{"formula": "B19 AuCd", "xc": "DFT-PBEsol", "remark": "not checked against measurements", "spin-summed Fermi surface area [Å⁻²]": 33.9, "mean Fermi velocity vF [×10⁵ m/s]": 14.3, "N(EF) [states/(eV atom)]": 0.274}
{"formula": "RhAl", "sg": "Pm-3m", "case": "C atoms randomly occupying interstitial sites, N_defects/N_sites = 2.8/100, static ions, directional average", "xc": "r2SCAN + Kubo-Greenwood on PBEsol geometries", "remark": "not checked against measurements; over 15% unsure, as the sampled cells differ; a cell changed shape, which a film might not allow", "residual electrical resistivity [μΩ-cm]": 42.6, "ratio of residual resistivity ρ0 to defect content [μΩ cm per % of sites]": 15}
{"formula": "substitutional Mg at the Si site 3.0 Å below the Co/Si-terminated CoSi(100) surface", "xc": "r2SCAN+rVV10 on rescaled rev-vdW-DF2 geometries", "remark": "the same calculation in rev-vdW-DF2 missed its lab check on pure metals; the slab may have a lower magnetic state", "solute segregation energy (zero at the corresponding site 4.4 Å deep, negative where this site is more stable) [eV]": 0.00}
{"formula": "SiH4 adsorbed on the hydroxylated monoclinic ZrO2 (001) surface (7.5 bridging OH/nm²)", "case": "non-dissociative adsorption, θ = 0.93 nm⁻²", "xc": "HSE06-D3//r2SCAN+rVV10", "remark": "not checked against measurements", "Ead (negative values indicate attraction to the surface) [eV]": -0.40}
{"formula": "gaseous MoSF3", "case": "name: trifluorosulfidomolybdenum", "xc": "B2GP-PLYP-D3(BJ)//ωB97X-D3(BJ)", "remark": "not checked against measurements; spin-contaminated", "first VDE of the corresponding monoanion [eV]": 3.28}
{"formula": "β-Si3N4(0001) surface with 6.0 NH2 and 6.0 NH groups per nm²", "case": "F atom (in F5Mo; bonded to Mo; 4.0 Å above the adsorbate-free surface's top heavy atom) of reacted MoF6 (split into F5H2MoN (with NH2 from the slab, with no bond to the surface) and F (on Si)), adsorbed at an areal density of 0.67/nm²", "xc": "r2SCAN on r2SCAN+rVV10 geometries", "remark": "other products may be lower; less sure, as electrons probably drifted into a level that the hole pulls down; a charge-transfer final state, so the main line may lie higher", "final-state partial charge on F from Bader analysis, including the charge of the core hole [e]": 0.04, "adsorbate's uptake of Bader electrons in response to core ionisation (overstates the charge transfer)": 0.50}
{"formula": "BN", "sg": "F-43m", "case": "O-for-N substitution (O(N)), net magnetization 1 μB (q = 0), 0 μB (q = -1)", "xc": "DD-r2SCAN", "remark": "one charge is never the lowest (negative U); such values missed their lab check", "PL FWHM (0 K, hole capture, initial charge -1) [eV]": 0.85}
{"formula": "Ge(OH)2 + F channel of gas-phase GeF(OH)2 dissociation", "xc": "B2GP-PLYP-D3(BJ)//ωB97X-D3(BJ)", "remark": "not checked against measurements", "bond dissociation energy (BDE) at 0 K [eV]": 3.10}
{"formula": "the gas-phase ion-pair formation e⁻ + AlMeCl → AlCl⁺ + CH3⁻ + e⁻", "xc": "PBE0-D3(BJ)//ωB97X-D3(BJ)", "remark": "not checked against measurements", "minimum energy thermochemically required for the reaction at 0 K [eV]": 10.77}
{"formula": "1T-HfS2 (monolayer, free-standing), defect: Ni adatom", "xc": "rev-vdW-DF2", "remark": "not checked against measurements", "defect formation energy in the neutral charge state, with the Ni chemical potential set by fcc Ni [eV]": 0.43}
{"formula": "InGaZnO4", "sg": "P2/m", "case": "Zn-site vacancy (V(Zn)), Ga and Zn ordered in rows, charge -1, spin 1/2, about Cs symmetry, nucleus: In with 6 O at 2.13 to 2.23 Å, 2.21 Å from the atom with the most spin, mean of 2 alike", "xc": "DFT-HSE06", "remark": "this charge is never the stable one", "NQCC of ¹¹⁵In [MHz]": 191, "electric field gradient asymmetry parameter": 0.63, "integrated spin magnetization in the atom's Voronoi volume [electrons]": -0.006, "s-projected spin magnetization within the atom's PAW sphere [electrons]": -0.007, "local p-channel spin population (PAW-sphere projection) [electrons]": -0.006, "Nd↑ − Nd↓ in the atom's PAW sphere [electrons]": 0.004}
{"formula": "one rhenium atom on free-standing monolayer 1H-MoS2 with oxygen in place of one sulfur of the upper face", "xc": "r2SCAN+rVV10", "remark": "not checked against measurements; a trap on the path costs more to leave; from below, a trap on the path costs more to leave", "penetration barrier from above, relative to the landing site [eV]": 1.57, "through-layer migration barrier for an atom landing on the lower face, relative to its landing site [eV]": 1.41}
{"formula": "4H-SiC(11-20) with H on all other sites", "case": "reaction BH2* → BH* + H* (decomposition of an adsorbed fragment; the group's H moves to a surface C atom that is bonded to its site) at two bonded surface atoms (Si-BH2 and bare C), cell cross-section 1.07 nm² parallel to the surface", "xc": "r2SCAN+rVV10", "remark": "other bonds change too; the surface rearranged as it relaxed", "Bader charge on the reacting C atom in the transition state [e]": -2.23, "Bader charge on the reacting B atom in the transition state [e]": 0.50, "Bader charge on the reacting H atom in the transition state [e]": -0.27}
{"formula": "the gas-phase dissociative ionization e⁻ + AlOF → AlF + O⁺ + 2 e⁻", "xc": "B2GP-PLYP-D3(BJ)//ωB97X-D3(BJ)", "remark": "not checked against measurements", "minimum energy thermochemically required for the reaction at 0 K [eV]": 17.84}
{"formula": "antipolar Pbca phase of ZrO2 with La and Nb substituted on 6.25% and 6.25% of the cation sites, respectively", "case": "fully relaxed, single Zr28La2Nb2O64 SQS", "xc": "r2SCAN+rVV10", "effective CN of La": 6.9, "average length of bonds to La [angstrom]": 2.379, "effective CN of Zr": 6.8, "average length of bonds to Zr [angstrom]": 2.151, "effective CN of Nb": 6.7, "average length of bonds to Nb [angstrom]": 2.054}
{"formula": "amorphous 5:1:3 indium-gallium-zinc oxide", "case": "Zn atom (neighbours O at 1.89, 1.90 and 1.91 Å; nearest metal In at 3.15 Å; 2.27 Å from the defect) at an O vacancy (charge +1; the missing O was bonded to 2 In, 1 Ga and 1 Zn; nearest metals In at 2.1 Å, Zn at 2.3 Å, In at 2.6 Å, In at 3.2 Å and Ga at 3.2 Å)", "xc": "LAK on r2SCAN geometries", "remark": "not checked against measurements; a learned potential made the glass; it may ionize in a larger cell; the isotropic part lacks core polarization; this form is never the stable one in HSE06", "isotropic ⁶⁷Zn hyperfine coupling constant [MHz]": 16.2, "principal value of A(⁶⁷Zn) with the smallest magnitude [MHz]": 12.0, "principal ⁶⁷Zn hyperfine coupling constant of intermediate magnitude [MHz]": 12.8, "⁶⁷Zn hyperfine coupling Azz (largest-magnitude principal value) [MHz]": 23.8}